Simulation summary

Formula & Space group & System & Method & Remark & Result \\
\hline
ordered TaAs$_{0.5}$P$_{0.5}$ & #44 & periodic 1/1 multilayer & TASK & - & computed band gap 0.00 eV \\
MoWIrPt$_{5}$ & #8 & periodic 2/2 multilayer & PET-OMat-S (machine-learned potential) & - & bulk modulus 272 GPa \\
GaAlSeS & - & sheet, two layers, parallel, Se over Se & PET-MAD-S 1.6+D3(BJ) (machine-learned potential) & - & binding energy of the two layers 0.302 J/m² \\
FeMoCoPt & #123 & periodic 2/2 multilayer & GGA-PBEsol & - & volume 12.9 Å³ per atom \\
CoPdMnNi & #156 & periodic 3/3 multilayer & GGA-PBEsol & doubtful & net moment 0.58 μB per atom \\
Li$_{4}$SiGeTe$_{6}$ & #25 & periodic 1/1 multilayer & HSE & - & mean distance from Ge to its 4 nearest neighbours 2.614 Å \\
Au$_{4}$In$_{4}$SnBi & #156 & periodic 1/1 multilayer & SevenNet-l3i5 (machine-learned potential) & - & volume 25.8 Å³ per atom \\
W$_{6}$SnPb & #200 & periodic 1/1 multilayer & PET-OMAD-S (machine-learned potential) & - & volume 16.8 Å³ per atom \\